DFT results

* beta-gallium sesquioxide in C2/m, no. 12, O-vacancy-assisted migration of O-site F, path: the lowest for long-range travel along one line, charge +3: r2SCAN meta-GGA (remark: the pair may not be bound; a rival form or path lies close; not checked against measurements) lowest eigenvalue of the saddle-point elastic dipole tensor relative to the orientation-averaged ground state (positive for lattice expansion) -11.1 eV, middle eigenvalue of ΔP = P_saddle − ⟨P_ground state⟩, with ⟨ ⟩ the average over orientations (positive for lattice expansion) 0.9 eV, largest eigenvalue of ΔP_ij = P_ij(saddle) − ⟨P_ij(ground state)⟩ averaged over orientations (positive for lattice expansion) 3.7 eV
* pristine W(110), Al atom (in C2H6Al; bonded to 2 C, and to 4 W of the surface) of the adsorbed product of the step AlMe3 → AlMe2* + Me*, coverage 0.88 per nm²: r2SCAN on r2SCAN+rVV10 geometries (remark: the product may have lower forms) ground-state QTAIM charge of Al 1.82 e, atoms-in-molecules (AIM) charge on Al with the core vacancy present and its charge counted 0.82 e, increase in the adsorbate's Bader electron population with the core hole (an overestimate of the charge transfer) 1.75
* Ag in Fm-3m, (111) surface, unreconstructed: r2SCAN+rVV10 on rescaled PBEsol geometries (remark: not checked against measurements) E_surf 1.2 J/m^2 [measured: Ag (Fm-3m): mean surface energy = 1.14 J/m²]
* a-InGaO (In:Ga = 3:1), Ga atom (bonded to 4 O; to 5 O without the defect; 2.81 Å from the defect) at interstitial H (charge +1; as a hydroxyl; nearest metals In at 2.6 Å, In at 2.6 Å, Ga at 2.8 Å, In at 2.8 Å and In at 3.2 Å): r2SCAN meta-GGA (remark: such values missed their lab check; a learned potential made the glass; includes a lasting rearrangement of the glass) C_Q(⁷¹Ga) 26.4 MHz, EFG asymmetry parameter η 0.19
* Rh(CO)* dissociation into Rh* and CO* on O-precovered Rh(111) (7.9 O/nm²), 1.01 nm² cell: optB88-vdW//rev-vdW-DF2 (remark: the same calculation in rev-vdW-DF2 missed its lab check on clean surfaces' barriers; the layer rearranges into a higher form than its reference, and a lower one may exist; the search may have missed a lower arrangement of the layer) activation energy (E_a) relative to the adsorbed reactant state 0.77 eV, E_TS − E(separately adsorbed products) 0.80 eV, E_TS(covered) − E_TS(clean), both relative to the gas phase 1.41 eV
* bare RuAl(110), Zr atom (bonded to 3 N and 5 C) of intact adsorbed ZrCp(NMe2)3, coverage 1.00 per nm²: PBEsol ΔSCF on r2SCAN+rVV10 geometries (remark: its lab check passed, but had no case like this; its calibration, in a metal, may not carry over; less sure for a transition metal in a compound) zirconium 3d5/2 electron binding energy below the Fermi level after calibration against a single experimental peak 180.15 eV
* ferroelectric lithium metatantalate in R3c, no. 161, Cl interstitial: DD-RSH-CAM (remark: a lower state may be missing; a further charge may be stable; this method missed its lab check) highest stable charge state 5 e, minimum stable charge state -1 e
* perovskite SrTiO3 with 1 Y for Ti and 1 interstitial H in 4 formula units, lowest arrangement found, stress-free, space group P1, pseudocubic axes a ≤ b ≤ c, single domain at 0 K and fixed strain: DFT-LDA (remark: the same calculation in r2SCAN+rVV10 missed its lab check; the cell is polar, so this may be a frozen ferroelectric's response; omits the quantum motion that keeps real SrTiO3 non-polar) min. principal dielectric constant (static) 23.3, intermediate principal static relative permittivity 72.7, ε_static (largest eigenvalue) 98.1